Simulation summary

Formula & Symmetry & Case & Method & Debye temperature ΘD from the average sound velocity [K] & lab value \\
\hline
awaruite (Ni3Fe) & - & - & PBEsol & 524.3 & Ni3Fe (phase not stated): Debye temperature 400 K (calorimetric, approximate value, specific heat) \\
rhombohedral Br2 K1 Tl1 & No. 166 & - & LDA & 136.6 & - \\
orthorhombic As3 Ga5 In3 P5 & No. 25 & - & MACE-MPA-0 (machine-learned potential) & 307.8 & - \\
orthorhombic As2 B1 In2 P1 & No. 44 & - & SevenNet-l3i5 (machine-learned potential) & 228.9 & - \\
monoclinic Ag5 Lu1 & No. 12 & - & r2SCAN & 202.4 & - \\
rhombohedral In1 P1 S1 Zn1 & No. 160 & - & N12 & 322.7 & - \\
hexagonal Bi1 Na1 Rb2 & No. 194 & - & r2SCAN & 134.0 & - \\
orthorhombic Cu2 K4 P1 Sb1 & No. 38 & - & PBEsol & 188.4 & - \\
orthorhombic Al2 Mg1 Te4 & No. 40 & fixed MgGa2Te4 cell & PBEsol & 191.3 & - \\
trigonal Mg2 S4 Si1 & No. 164 & - & r2SCAN & 429.6 & - \\
monoclinic Nb2 Ni1 Sb1 & No. 11 & fixed Nb2NiAs cell & PBEsol & 367.2 & - \\
TiAlRu & Pmma & - & r2SCAN & 435.0 & - \\
rhombohedral Cs1 S1 Sc1 Se1 & No. 160 & - & PBEsol & 277.7 & - \\
monoclinic Pt1 Ti5 & No. 12 & - & PBEsol & 359.2 & - \\
orthorhombic La2 Sn2 Zr1 & No. 71 & - & r2SCAN & 249.7 & - \\
MgCd2ZnSe4 & P-42m & - & PBEsol & 211.8 & - \\
Sn2BO3Br & P321 & - & PBEsol & 237.2 & - \\
orthorhombic Co1 Ge2 Ni1 Ti2 & No. 26 & fixed Ti2CoIrGe2 cell & r2SCAN & 448.4 & - \\
Ag2ZnSiS4 & I-4 & - & PBEsol & 265.7 & - \\
orthorhombic Co5 Nb1 Pt1 Ti1 & No. 25 & - & r2SCAN & 528.2 & - \\
SrGeSb2O8 & C2/m & - & r2SCAN & 357.7 & - \\
monoclinic Co1 Fe2 Mn1 Ni2 & No. 10 & - & PBEsol & 551.1 & - \\
orthorhombic Ag1 Au4 Ga1 & No. 65 & - & PBEsol & 157.8 & - \\
monoclinic Al1 Au3 Pd3 Pt1 & No. 15 & - & PBEsol & 245.6 & - \\
Ga4Al3Sb3As4 & Imm2 & - & SevenNet-0 (machine-learned potential) & 234.0 & - \\
orthorhombic Mg1 O1 Zr3 & No. 63 & - & PBEsol & 419.4 & - \\
tetragonal Ni3 Sn1 & No. 139 & - & PBEsol & 384.4 & - \\
monoclinic C2 Lu1 & No. 15 & - & PBEsol & 348.4 & - \\
monoclinic In3 Ir4 Sn3 & No. 10 & - & PBEsol & 252.7 & - \\
trigonal Al4 Ba1 O8 Sr1 & No. 162 & - & SG4 & 489.1 & - \\
tetragonal Ag2 Mg1 Se4 Ti1 & No. 82 & - & BEEF-vdW & 167.4 & - \\
CdAt2 & I-42d & - & HSE06 & 65.22 & - \\